Computed values

Ba2LuBiO6 (space group C2/m), neutral V_Ba, 30 atoms/cell by DFT (PBEsol) -> net spin magnetic moment per cell 1.999 μB, max. atomic spin moment ms 0.169 μB
V2Mn3CoSi2 (space group R3m), neutral vanadium-on-Co antisite, 32 atoms/cell by r2SCAN meta-GGA -> average DOS within approximately ±0.4 eV of the Fermi level 0.421 states/eV per atom, near-EF spin polarization -56.23 %, net spin magnetic moment per cell 3.899 μB, max. atomic spin moment ms 1.240 μB